DFT results

compound; symmetry; measured; method; mean electron effective mass [electron masses]
Li4PN3; Cc, #9; -; r²SCAN; 0.59
Cs3EuSb2O6; P-3m1, #164; -; r²SCAN; 5.70
Sr3Ga3SbSi2O14; P321, #150; -; r²SCAN; 0.45
rock-salt BaTe; -; -; r2SCAN+rVV10; 0.38
C21H16NOP; P-1, #2; -; r2SCAN+rVV10; 26.00
NaSnClF2; P21/m, #11; -; r²SCAN; 0.86
TaMnIrAl; F-43m, #216; -; r²SCAN; 0.28
ordered Mg0.75Hg0.25Cl2; R-3m, #166; -; r2SCAN+rVV10; 0.50
Sn3GeSe4; Pmn21; -; r2SCAN+rVV10; 0.29
Na2Ga2GeO6; C2/m; -; r²SCAN; 0.36
BaMn2O4; P21/m, #11; -; r2SCAN+U; 2.40
Ra3CoO5; I4/mcm, #140; -; r2SCAN+U; 4.00
Rb3USn2S6; C2/m; -; r2SCAN+rVV10; 12.00
GdCrO4; I4122, #98; -; r2SCAN+U; 3.80
Hg3PuS2Cl6; C2/m, #12; -; r2SCAN+rVV10; 50.00
C12H8Ag2N4; C2/c, #15; -; r2SCAN+rVV10; 2.40
Rb2KAlP2; Ibam, #72; -; r2SCAN+rVV10; 0.25
ordered Na0.25Li0.75PaO3; Im-3, #204; -; r²SCAN; 3.90
Ca3SiN3H; C2/c, #15; -; r²SCAN; 1.60
NaLi2GaSb2; Pmc21, #26; -; r²SCAN; 0.46
Ca2TeAt2; P-3m1; -; r2SCAN+rVV10; 0.55
C26H18Br4CuN4O2; P-1; -; r2SCAN+rVV10; 48.00
K2ReO3; P63/mcm; -; r²SCAN; 23.00
MnVF4; P21/c, #14; -; r2SCAN+U; 0.58
RbSbB2O6; Pmn21; -; r²SCAN; 0.65
BaLa4Cr4TiO15; C2/c, #15; -; r2SCAN+U; 3.80
Cs2CO3; P63/mmc, #194; -; r²SCAN; 0.52
Mg2TaMoO6; R3, #146; -; r2SCAN+U; 4.60
Si; C2/m, #12; Si (phase not stated): electron mass 0.19 m_e (lowest value of the anisotropic mass); r²SCAN; 0.29
FrPu2Cl7; Cmmm, #65; -; r2SCAN+rVV10; 10.00
Li4Y3BiS8; R-3m; -; r²SCAN; 0.62
Na2TlBr5; Cmcm, #63; -; r2SCAN+rVV10; 0.42